DFT results

MgO in Fm-3m, Li on Mg's site, charge +1, spin 1, about Cs symmetry, nucleus: O with 5 Mg at 2.07 to 2.11 Å and 1 Li at 2.09 Å, 2.97 Å from the atom with the most spin by r2SCAN on HSE06 geometries (remark: HSE06, which gave the structure, may spread the hole too far) → ¹⁷O quadrupole coupling constant -0.98 MHz, ∫(ρ↑ − ρ↓) dV over the atom's Voronoi cell 0.092 electrons
monoclinic hafnia, Os at the Hf position, charge 0, spin 1, about C1 symmetry, nucleus: O with 1 Os at 2.09 Å and 3 Hf at 2.16 to 2.29 Å, 2.09 Å from the atom with the most spin by r2SCAN on HSE06 geometries → ¹⁷O quadrupole coupling constant -2.84 MHz, ∫(ρ↑ − ρ↓) dV over the atom's Voronoi cell 0.069 electrons